First-principles data

r2SCAN gives VAu in P4/mmm (+3% uniaxial strain along [001], other dimensions held) a maximum distance from Au to its first-shell neighbors of 2.858 Å.